DFT-r2SCAN gives Li3Ti4O8 [R-3m] a bulk modulus B of 128 GPa.

As measured, ZrO2 (monoclinic, P21/c) has a mean surface energy of 1.9 J/m² (surface enthalpy, derived from calorimetric data). r²SCAN+rVV10 predicts that the (11-1) face of monoclinic ZrO2 [P21/c] has a γ_surf of 1.37 J m-2.

DFT (LDA) predicts that NbMo4N3 [C2/m] has a theoretical density of 9.49 g/cm^3, an energy above the lowest-energy combination of other phases of 82 meV per atom and a density of states at the Fermi energy of 0.58 per eV per atom.

DFT-r2SCAN predicts that BeAl4 [I4/m] has a formation enthalpy of 0.12 eV atom⁻¹.

HSE06, on the structure from r²SCAN+U predicts that Cu2NiTiO4 [C2/m] has an electronic dielectric constant of 5.86.

r²SCAN+U gives CsCoMn2O6 [P-31m] a theoretical density of 4.43 g/cm^3 and an energy above the lowest-energy combination of other phases of -71 meV per atom.

Measurements on SiC (6H, P63mc) find a band gap of 2.86 eV (300 K). r²SCANh gives SiC [P63/mmc] a calculated VBM–CBM gap of 1.19 eV.

r²SCAN+rVV10 gives the (100) face of TlGaAlI3 [P21/m] (remark: perhaps lowered by a distortion) a γ_surf of 0.28 J m-2.

r²SCAN's bands fitted to HSE06's (with spin-orbit coupling) predicts that CdZn7Se8 [F-43m] has an energy gap Eg of the band structure used, at the HSE06+SOC level of 2.10 eV.

DFT-PBEsol predicts that LaAg8Ga4 [I4/mcm] has a theoretical density of 8.84 g/cm^3, an energy above the lowest-energy combination of other phases of 63 meV per atom and a density of states at the Fermi energy of 0.43 per eV per atom.

r²SCAN+rVV10 predicts that HgZnSn2P4 [I-42m] has a bulk modulus B of 73 GPa.

DFT-HSE06 gives Sc(C2H3O3N2)(OH)F [P21] an electronic dielectric constant of 2.52, a min ω_opt(Γ) of 25 1/cm and a maximum zone-center phonon frequency with LO-TO splitting of 3754 1/cm.

DFT-r2SCAN gives Ag2CuTaTe4 [P-42m] a theoretical density of 6.52 g/cm^3, an energy above the lowest-energy combination of other phases of -6 meV per atom and a cohesive energy (E_coh) of 3.63 eV atom⁻¹.

r²SCAN, intrinsic part, bands filled at 300 K gives luberoite (Pt5Se4) an unconventional spin Hall conductivity (r²SCAN, spin polarisation along the spin flow) of 170 ħ/e S/cm and a spin Hall conductivity (r2SCAN) of 35 ħ/e S/cm.

DFT-r2SCAN predicts that CaSi(BO3)2 [R-3] has an εs of 8.4.

DFT-HSE06 gives BeGe4O9 [Pm] a V/N of 9.2 Å³ per atom.